Calculated properties

Crystal, Space group, System, Theory, Remark, Result
elementary step CH3CCCCH2* → CH3CC* + CH2C* on RhAl(110) with mixed Al/Rh termination, -, -, rev-vdW-DF2, this method missed its lab check, energy barrier for the surface reaction from the adsorbed initial state 1.35 eV
C, Fd-3m, "N on C's site next to a vacancy of C, charge -1, spin 1, about C3v symmetry, nucleus: N with 3 C at 1.47 Å, part of the defect, 2.74 Å from the atom with the most spin", HSE06, -, isotropic ¹⁴N hfcc -2.74 MHz; axial part b of the ¹⁴N hyperfine interaction (A∥ = a_iso + 2b) 0.11 MHz; ¹⁴N NQCC -7.32 MHz; EFG asymmetry (Vxx − Vyy)/Vzz 0.00; site spin magnetisation (Voronoi-cell integration) 0.009 electrons; s-orbital spin population in the atom's PAW sphere -0.002 electrons
amorphous In-Ga-Zn oxide (In:Ga:Zn = 1:1:4), -, "O atom (bonded to 1 In and 3 Zn; 3.28 Å from the defect) at an O vacancy (charge 0; the missing O was bonded to 4 Zn; nearest metals Zn at 1.5 Å, Zn at 1.8 Å, Zn at 1.9 Å, Zn at 3.2 Å and Zn at 3.3 Å)", HSE06 on r2SCAN geometries, such values missed their lab check; a learned potential made the glass, electric quadrupole coupling constant C_Q of the O-17 nucleus 2.09 MHz
free pair of neutral boron and yttrium atoms, -, "lowest electronic state found, relative to the separate atoms", scalar-relativistic MP2, not checked against measurements, interatomic potential at 1.5 Å 2.741 eV; interatomic potential at 1.6 Å 1.106 eV; interatomic potential at 1.8 Å -0.629 eV; interatomic potential at 2 Å -1.899 eV
Co segregated to the Σ11 (113)[1-10] symmetric tilt GB in face-centred cubic Rh, -, "substituting for Rh, 8.35 solute atoms per nm²", r2SCAN, -, "shortest cobalt-rhodium distance 2.46 angstrom; smallest distance between two Co atoms 2.69 angstrom; net atomic charge of the Co solute from Bader analysis 0.43 e; grain boundary expansion relative to the clean boundary, measured along the boundary normal -0.13 angstrom; local magnetic moment on the Co solute 2.19 μB"
MnP-type NiSi(010) / 4 atomic planes of hcp Ru(0001) / MnP-type NiSi(010) junction, -, "listed from the bottom up, matched at 3:13:3 surface cells, strained by up to 2.8%, each crystal's close-packed rows turned from the last one's by 3° then 3°", PBEsol + Landauer transport, the same calculation in r2SCAN missed its lab check on sharp joins of pure metals; an idealized interface; a lower structure may exist, areal resistance 2.93 fΩ m²; mean electron reflectance 62.1 %; Landauer–Büttiker conductance per unit area 0.2119 ×10¹⁵ S/m²
amorphous InGaZnO4 (cooled at 3 K/ps), -, "O atom (bonded to 3 In and 1 Zn at 1.90 to 2.45 Å), defect-free, quenched sample 7", HSE06 on r2SCAN geometries, such values missed their lab check; a learned potential made the glass, electric quadrupole coupling constant C_Q of the O-17 nucleus 3.05 MHz
polar orthorhombic (Pca21) ZrO2 with Gd on 6.25% of the cation sites and compensating vacancies on 1.56% of the O sites, -, "(001) film at +2% biaxial strain, one quasi-random Zr30Gd2O63 cell", PBEsol, not checked against measurements, "one third of the trace of the static dielectric tensor at fixed strain 29.7; static relative permittivity εr along the film normal at constant strain 32.0; mean optical dielectric constant 5.42; εaa(0) at fixed strain, a being the long axis 23.9; constant-strain static dielectric constant, b-axis component 33.1; clamped static relative permittivity along the polar axis c 32.0"
F on O's site in amorphous In-Ga-Zn oxide (In:Ga:Zn = 3:1:2), -, "charge +1, as a fluoride ion, with F bonded to In at 2.09 Å, In at 2.37 Å", r2SCAN, a learned potential made the glass, highest harmonic vibrational frequency of the defect atoms (host fixed) 417 cm-1; net charge on that F (Bader partitioning) -0.80 e
electron-induced loss of a singly charged bromine cation from gas-phase BBr2 leaving neutral BBr and 2 free electrons, -, -, CCSD(T)//ωB97X-D3(BJ), not checked against measurements, thermodynamic threshold energy at 0 K 14.30 eV
the reaction cyclo[CH(O)CH2CH2CHCHCH2CH2CH]* → cod* + O* on Ru(0001), -, "cod: 1,5-cyclooctadiene", rev-vdW-DF2, not checked against measurements, reaction energy at infinite separation of the adsorbed species -1.00 eV
"polar orthorhombic (Pca21) HfO2 with Al on 12.5% of the cation sites, Si on 6.25% of the cation sites and compensating vacancies on 3.12% of the O sites", -, "stress-free, one quasi-random Hf26Al4Si2O62 cell", PBEsol, "not checked against measurements; uncertain, as one strain is very soft", K_VRH 181 GPa; G_VRH 75 GPa
the gas-phase oxidative addition Ru(chd)(CO)2 + H2O → RuH(chd)(OH)(CO)2, -, "chd: 1,3-cyclohexadiene", r2SCAN-D4//ωB97X-D3(BJ), "the same calculation in ωB97M-V missed its lab check on activation energies; part of the path wasn't followed, so the barrier may be higher", singlet TS enthalpy relative to isolated reactants (T = 298 K) 86.8 kJ mol⁻¹
the gas-phase ligand exchange MoCl5 + Al(CH3)3 → Mo(CH3)Cl4 + Al(CH3)2Cl, -, -, ωB97M-V//ωB97X-D3(BJ), not checked against measurements, heat of reaction ΔH at 298 K -99.8 kJ mol⁻¹; molar Gibbs energy change on reaction at 100 °C and a pressure of 1 bar -103.2 kJ mol⁻¹; molar Gibbs energy change on reaction at 200 °C and a pressure of 1 bar -104.3 kJ mol⁻¹; molar Gibbs energy change on reaction at 300 °C and a pressure of 1 bar -105.4 kJ mol⁻¹; molar Gibbs energy change on reaction at 400 °C and a pressure of 1 bar -106.5 kJ mol⁻¹
[GaF2(H2O)4]⁺(aq) + F⁻(aq) ⇌ [GaF3(H2O)3](aq) + H2O, -, -, PBE0-D3(BJ)/SMD//B3LYP-D4 with 12 explicit outer waters, the same calculation in ωB97M-V/SMD missed its lab check; the method's mean absolute error on like measurements is 2.2 log units, log K for binding at 25 °C 2.5
chlorinated (-111)-oriented slab of monoclinic HfO2 with 9.2 × 10¹⁴ chlorine atoms per cm², -, "reaction Hf* + 4 Cl* + 2 PEt3(g) → Hf vacancy + HfCl4(PEt3)2(g) at a top Hf atom (originally bonded to 4 O and 3 Cl), 1.31 nm² cell", r2SCAN+rVV10, not checked against measurements; includes the strain of a crowded layer; may include a rearrangement of the surface, net reaction energy per atom removed -0.63 eV